Calculations on the band of the antisymmetric C-H stretch of CH3 bonded to Si (4 modes per cell) at the reacting site before the step O-H* + SiMe3(NMe2) → O-SiMe3* + HNMe2 on silylated α-cristobalite SiO₂(101) (OSiMe3 coverage 2.4 nm⁻², OH coverage 2.4 nm⁻²) (1.6 nm² cell) with r²SCAN+rVV10 (remark: such values missed their lab check in r2SCAN+rVV10; one of several forms of this termination) yield a harmonic wavenumber (intensity-weighted mean) of 3103 cm-1, an anharmonic wavenumber (Morse estimate) of 2977 cm-1 and a harmonic wavenumber with D in place of H of 2294 cm-1.
Calculations on the band of the N-H stretch of NH bonded to two Si (2 modes per cell) at the reacting site before the step N-H* + Hf(NMe2)4 → N-Hf(NMe2)3* + HNMe2 on (101̄0) face of beta-Si₃N₄ carrying 4.5 NH₂ sites and 4.5 NH sites per nm² (1.3 nm² cell) with DFT (PBEsol) (remark: such values missed their lab check in r2SCAN+rVV10) yield a harmonic wavenumber (intensity-weighted mean) of 3394 cm-1.